Computed values

Within DFT (PBE), TiMoSi2 (space group Pmc21) ((100)-plane biaxial strain: +0.75%) is found to have an electronic DOS in a window of about ±0.2 eV centered on the Fermi energy of 0.790 states/eV per atom, an E(ε) − E(0) of 1.102 meV/atom and a mean in-plane normal stress in the tension-positive convention of 1.735 GPa.
Within LAK, IrCoGeSi (space group P21) (+0.75% uniaxial strain along [100]) (remark: doubtful) is found to have an electronic DOS in a window of about ±0.2 eV centered on the Fermi energy of 0.212 states/eV per atom.